Calculations on PS₂ [C2/m, no. 12] with r2SCAN+D3(BJ) yield a calculated bandgap of 1.02 eV.
Calculations on NaCaTlGe [F-43m, no. 216] with hybrid DFT (HSE06) (remark: doubtful: the gap is so narrow that the bands may be crossed or inverted) yield a calculated bandgap of 0.06 eV.
Calculations on Fe₃TlCd₂ [P4/mmm, no. 123] with DFT-LDA yield a C13 of 109.9 GPa, a C33 of 134.2 GPa, a C44 of 64.35 GPa, a max. atomic spin moment m_s of 2.503 μB, a MCA energy (positive for easy-axis anisotropy) of -0.506 meV atom⁻¹ and a magnetocrystalline anisotropy energy per unit volume (positive values favor an easy axis) of -5.345 MJ/m³.
With DFT (PBEsol), we obtain for FeCo₂Rh [I-4m2, no. 119] (remark: without LO-TO splitting) a highest Γ-point phonon frequency of 266 cm⁻¹.
Calculations on C4H9NO2Se [P-1] (-0.5% uniaxial strain along [010]) with HSE06+D3(BJ) yield a calculated E_g^dir of 5.219 eV and a m_h* (harmonic average over directions) of 2.556 m0.
Calculations on MgNiGaO₄ [Imma, no. 74] with DFT (r2SCAN) yield a formation energy from the elements of -2.04 eV/atom.
With DFT (r2SCAN), we obtain for AgZn₅ [Cmmm, no. 65] (-1.2% biaxial strain in the (001) plane) (remark: doubtful) an E(ε) − E(0) of 2.064 meV atom⁻¹.
Calculations on TaSi₂ [C2/m, no. 12] (-3% uniaxial strain along [001], other dimensions held) with DFT (PBEsol) yield an electronic density of states near the Fermi level (within about 0.2 eV) of 0.543 states/eV per atom, an E(ε) − E(0) of 12.49 meV atom⁻¹ and a tension-positive uniaxial stress of -8.488 GPa.